RPBE predicts that C diffusion along the Σ7 (111) twist grain boundary in fcc Cu (remark: the same calculation in r2SCAN missed its lab check) has a segregation energy from its most stable site in bulk Cu (negative if bound) of -0.45 eV.